DFT results

Calculations on Y6AsN2S2 (space group C2/m) with r2SCAN yield a ⟨q_Bader⟩(Y) of 1.55 e, a ⟨q_Bader⟩(As) of -1.94 e, a ⟨q_Bader⟩(N) of -2.07 e and a ⟨q_Bader⟩(S) of -1.62 e.
With r2SCAN+rVV10, we obtain for AgBrCl (space group Cm) an electron occupation of the 4d subshell per silver atom of 9.6, a centroid of the occupied Ag 4d PDOS (EF = 0) of -3.57 eV, an electron occupation of the 4p subshell per bromine atom of 5.3, a centroid of the occupied Br 4p PDOS (EF = 0) of -2.50 eV, an electron occupation of the 3p subshell per chlorine atom of 5.5 and a centroid of the occupied Cl 3p PDOS (EF = 0) of -2.87 eV.